r2SCAN meta-GGA gives Cd2Hg2Se5Zn (R3m, #160) a formation energy of -0.56 eV per atom.